Simulation summary

Q: What does HISS give for CeTeCl(001) surface (P4/nmm, No. 129) (8.1 Å thick film) (remark: doubtful: it includes the strain energy of another functional's geometry)?
A: The surface energy is 0.33 J/m².

Task: estimate the DFT-HSE06 result for K6O2Se(11-20) surface (P-31m, No. 162) (13.8 Å thick film).
Answer: surface energy 0.26 J/m²

Task: estimate the r²SCAN+rVV10 result for the (100) surface of AgPS (Pnma) (5.9 Å film) (remark: doubtful: it includes the strain energy of another functional's geometry).
Answer: surface energy 0.39 J/m²

Q: What does DFT (LDA) give for Ag8As(100) surface (I4/mmm, No. 139) (4.3 Å thick film) (remark: doubtful: it includes the strain energy of another functional's geometry)?
A: The surface energy is 1.47 J/m².

Task: estimate the DFT-r2SCAN result for CdZr(110) surface (P4/nmm, No. 129) (4.3 Å thick film).
Answer: surface energy 1.32 J/m²

Q: What does PET-OMat-S (machine-learned potential) give for ordered GaP0.5Sb0.5(110) surface (I-42d, No. 122) (4.1 Å thick film)?
A: The surface energy is 0.43 J/m².

Q: What does GAM give for LuKO2(11-20) surface (R-3m, No. 166) (6.7 Å thick film) (remark: doubtful: it includes the strain energy of another functional's geometry)?
A: The surface energy is 1.06 J/m².

Q: What does PET-MAD-S 1.6 (machine-learned potential) give for the (100) surface of Cd2SeTe (P4/nmm) (4.2 Å film)?
A: The surface energy is 0.29 J/m².

Task: estimate the DFT (LDA) result for the (11-20) surface of Sc2Ag2C (R-3m) (9.7 Å film) (remark: doubtful: it includes the strain energy of another functional's geometry).
Answer: surface energy 1.44 J/m²

Task: estimate the DFT-PBEsol result for AlNb4GeC2(11-20) surface (P-6m2, No. 187) (7.9 Å thick film).
Answer: surface energy 2.70 J/m²

Q: What does DFT-HSE06 give for the (010) surface of Ta3Al (Cmcm) (4.7 Å film) (remark: doubtful: it includes the strain energy of another functional's geometry)?
A: The surface energy is 2.52 J/m².

Task: estimate the PBEsol+SOC result for Al5Ni2Co2Rh(101) surface (P4/mmm, No. 123) (5.6 Å thick film).
Answer: surface energy 2.67 J/m²

Task: estimate the DFT-PBEsol result for Ag2Au5(001) surface (C2/c, No. 15) (3.7 Å thick film).
Answer: surface energy 1.22 J/m²

Q: What does DFT-PBEsol give for V3Ti2Si4(010) surface (P2_1/c, No. 14) (9.6 Å thick film)?
A: The surface energy is 2.77 J/m².

Q: What does PET-OMat-S (machine-learned potential) give for SnNiPtSc(110) surface (F-43m, No. 216) (4.5 Å thick film)?
A: The surface energy is 0.95 J/m².

Task: estimate the DFT-PBEsol result for Ru2LaB2(010) surface (Fddd, No. 70) (4.5 Å thick film).
Answer: surface energy 1.98 J/m²

Q: What does DFT-HSE06 give for the (10-10) surface of Sc2PdGa3 (P63/mmc) (9.1 Å film) (remark: doubtful: it includes the strain energy of another functional's geometry)?
A: The surface energy is 1.17 J/m².

Task: estimate the DFT-r2SCAN result for the (110) surface of Zr3PtN (Cmcm) (12.8 Å film).
Answer: surface energy 2.07 J/m²

Q: What does MACE-MPA-0 (machine-learned potential) give for Ga4Ta2Sc(101) surface (I4/mmm, No. 139) (4.2 Å thick film)?
A: The surface energy is 1.36 J/m².

Q: What does DFT-PBEsol give for the (100) surface of LaRhPdGa2 (P4/nmm) (4.3 Å film)?
A: The surface energy is 1.21 J/m².

Task: estimate the EAM (force field) result for Cu2Ag2Co3(11-20) surface (R3m, No. 160) (5.2 Å thick film).
Answer: surface energy 1.50 J/m²

Q: What does HISS give for HfScP2(110) surface (I4_1/amd, No. 141) (9.2 Å thick film) (remark: doubtful: it includes the strain energy of another functional's geometry)?
A: The surface energy is 1.75 J/m².

Q: What does HISS give for AlZn2Cu(100) surface (Pmmn, No. 59) (6.4 Å thick film) (remark: doubtful: it includes the strain energy of another functional's geometry)?
A: The surface energy is 0.75 J/m².

Task: estimate the SevenNet-0 (machine-learned potential) result for Ti2HfSb(001) surface (Cmcm, No. 63) (7.8 Å thick film).
Answer: surface energy 1.47 J/m²

Task: estimate the EAM (force field) result for Ag4Pd5Mg(110) surface (P4/mmm, No. 123) (6.7 Å thick film) (remark: doubtful: the cells may differ in a second way, such as a distortion that only some of them made, so their differences needn't come from the stated change).
Answer: surface energy 1.11 J/m²

Task: estimate the DFT-PBEsol result for In5Cu2Sr(001) surface (C2/m, No. 12) (8.1 Å thick film).
Answer: surface energy 0.75 J/m²

Task: estimate the optPBE-vdW result for Ni2TiSi3(101) surface (I4/mmm, No. 139) (11.0 Å thick film) (remark: doubtful: it includes the strain energy of another functional's geometry).
Answer: surface energy 1.90 J/m²

Task: estimate the PET-OMat-S (machine-learned potential) result for Sn3Pt2MgSr2(010) surface (Cm, No. 8) (4.4 Å thick film).
Answer: surface energy 0.75 J/m²

Q: What does MACE-MPA-0 (machine-learned potential) give for Ir6MnTi5(001) surface (P2/m, No. 10) (19.8 Å thick film) (remark: not the ground state)?
A: The surface energy is 2.04 J/m².

Task: estimate the DFT (LDA) result for the (010) surface of InBiS2 (C2/m) (7.4 Å film) (remark: doubtful: it includes the strain energy of another functional's geometry).
Answer: surface energy 0.45 J/m²

Task: estimate the DFT-PBEsol result for C11b PdTi2(101) surface (11.8 Å thick film).
Answer: surface energy 2.24 J/m²

Task: estimate the vdW-DF3-opt1 result for CuIrCa4(001) surface (C2/c, No. 15) (5.3 Å thick film) (remark: doubtful: it includes the strain energy of another functional's geometry).
Answer: surface energy 0.57 J/m²